DFT (PBE) run on 2H-GaCuO2 (P63/mmc), (10-10) surface, 5.2 Å film finished: specific surface energy = 0.59 J m⁻²